Simulation summary

PBEsol predicts that the (010) surface plane of orthorhombic Hf$_{2}$VCN$_{2}$ (Imm2) (8.9 Å thick film) (remark: not the ground state; doubtful) has a surface formation energy of 1.53 J/m^2.

SevenNet-0 (machine-learned potential) predicts that Ti4CN3 (C2/m) has a compression modulus of 280 GPa.

HSE06@PBE gives tetragonal HfSnSi$_{2}$O$_{8}$ (I$\bar{4}$m2) a calculated largest spacing between adjacent energy levels near the Fermi level of 4.401 eV and a calculated HOMO-LUMO energy gap ΔE$_{HL}$ of 4.401 eV.

LDA predicts that the (11-20) surface of Al2PAs (R3m) (11.9 Å film) has an E$_{vac}$ − E$_{VBM}$ of 5.66 eV.

PBEsol predicts that a N dopant on an O site in B1 MgO (substituted fraction x = 1/16) has a net spin magnetisation per cell of 1 μB and a largest single-site spin moment (m$_{max}$) of 0.525 μB.

PET-OMat-S (machine-learned potential) gives orthorhombic BiTaNbGe$_{2}$Sb (Imm2) a compression modulus of 118 GPa.

PET-OMat-S (machine-learned potential) gives an Al dopant on a Co site in rhombohedral Co$_{3}$PdSi$_{4}$ (R3) (substituted fraction x = 1/12) a substitution energy of 2.59 eV.

PBE gives a B dopant on a N site in tetragonal CaN$_{2}$ (I4/mmm) (substituted fraction x = 1/16) a N(E) within ~0.4 eV of E$_{F}$ of 0.459 states/eV per atom.

r2SCAN gives the (001) surface plane of rock-salt ScN (Fm$\bar{3}$m) (4.5 Å thick film) (remark: doubtful: it includes the strain energy of another functional's geometry) a surface formation energy of 1.36 J/m^2.

PBE gives a neutral Nb vacancy in TaNbAl6 (P4/mmm) (32-atom cell) a N(E) within ~0.4 eV of E$_{F}$ of 0.254 states/eV per atom.

r2SCAN+D3(BJ) predicts that an isolated sheet of rhombohedral ordered GaTe$_{0.5}$Se$_{0.5}$ (R3m) (2 ML) (remark: doubtful) has an E$_{vac}$ − E$_{CBM}$ of 3.65 eV.

r2SCAN predicts that CuAl7 (C2/m) has a unit cell dimension a of 9.650 angstrom, a lattice parameter b of 5.587 angstrom and a lattice parameter c of 4.798 angstrom.

PBE predicts that hexagonal LaNiSnH$_{2}$ (P6$_{3}$/mmc) has a unit cell dimension a of 4.444 angstrom, a lattice parameter c of 8.731 angstrom, a density ρ of 7.080 g/cm^3, an avg. NN distance r$_{NN}$ of 1.999 angstrom and a minimum nearest-neighbour distance of 1.599 angstrom.

LDA predicts that the (110) surface plane of tetragonal CsRbFCl (P4mm) (6.3 Å thick film) has a surface formation energy of 0.17 J/m^2.

PBE predicts that a C dopant on a N site (site 5 of 6) in monoclinic Mo$_{7}$CrN$_{8}$ (Cm) (substituted fraction x = 1/16) has a substitution energy of 0.69 eV.

PBE predicts that a neutral Ge self-interstitial in tetragonal Ba$_{5}$Ge$_{3}$ (P4/ncc) (32-atom cell, Ba-rich growth conditions) (remark: doubtful: it includes the strain energy of another functional's geometry) has an E$_{form}$ of 1.71 eV.

r2SCAN predicts that the (0001) surface plane of trigonal Lu$_{2}$O$_{3}$ (P$\bar{3}$m1) (11.3 Å thick film) (remark: doubtful: it includes the strain energy of another functional's geometry) has a surface formation energy of 0.92 J/m^2.

PET-OMat-S (machine-learned potential) gives a neutral Sb vacancy in BaPtSb (P-6m2) (24-atom cell, from the pure elements) an E$_{form}$ of 2.41 eV.

HSE06+D3(BJ) gives the (111) surface of antifluorite Mg2Ge (Fm-3m) (18.4 Å film) a calculated lowest direct band-gap energy E$_{dir}$ of 1.432 eV. When bulk Mg2Ge (antifluorite, Fm-3m) is measured, the smallest direct gap is 1.64 eV (E0 transition at k = 0, tentative assignment, electroreflectance).

PBEsol gives the (11-20) surface of NiPt (R-3m) (9.4 Å film) a workfunction of 4.96 eV.

SevenNet-l3i5+D3(BJ) (machine-learned potential) predicts that the (110) surface plane of cubic AlN (F$\bar{4}$3m) (9.3 Å thick film) has a surface formation energy of 2.72 J/m^2.

PBEsol0 gives the neutral Ga vacancy (site 1 of 2) in monoclinic Sc$_{3}$Ga$_{2}$AlN$_{6}$ (Cm) (36-site supercell) (remark: doubtful) a calculated largest spacing between adjacent energy levels near the Fermi level of 1.809 eV.

r2SCAN predicts that Cs3RbF4 (Pm-3m) has a static relative permittivity of 9.8.

rigid-ion Morse (force field) predicts that the (100) surface plane of orthorhombic ordered Ge$_{0.5}$Si$_{0.5}$O$_{2}$ (Cmmm) (15.3 Å thick film) has a surface formation energy of 2.00 J/m^2.

LAK predicts that the neutral O vacancy (next to 1 Ir and 1 Mo) in orthorhombic IrMoO$_{5}$ (Amm2) (biaxial ε$_{∥}$ = +1.2%, (001) plane in the ordered lattice's basis, cell size 28 atoms) has a N(E) within ~0.4 eV of E$_{F}$ of 0.352 states/eV per atom.

r2SCAN+rVV10 gives a neutral Si vacancy (site 3 of 5) in Sn3Si5 (R3m) (32-atom cell, Si-rich) (remark: doubtful: it includes the strain energy of another functional's geometry) an E$_{form}$ of 2.14 eV.

PBEsol predicts that the (001) surface of Au4Cu (C2/m) (17.5 Å film) has a N(E) within ~0.2 eV of E$_{F}$ of 0.308 states/eV per atom.

PBEsol gives In substituting for Ga in Sc4GaN5 (R-3m) (1 in 4) a substitution energy of 0.94 eV.

PBEsol gives the neutral Na vacancy (site 1 of 2) in orthorhombic ordered K$_{0.2}$Na$_{0.8}$Cl (Immm) (relative to the pure elements, supercell of 30 atoms) an E$_{form}$ of 4.86 eV.

WC predicts that the (11$\bar{2}$0) surface plane of rhombohedral LiYNCl (R3m) (7.0 Å thick film) has an E$_{vac}$ − E$_{CBM}$ of 1.66 eV.

LDA predicts that the (11$\bar{2}$0) surface plane of rhombohedral GaAlAsBi (R3m) (6.5 Å thick film) (remark: doubtful) has a N(E) within ~0.2 eV of E$_{F}$ of 0.110 states/eV per atom.

PBEsol gives the (11$\bar{2}$0) surface plane of trigonal Li$_{5}$In$_{4}$ (P$\bar{3}$m1) (9.4 Å thick film) a workfunction of 3.90 eV.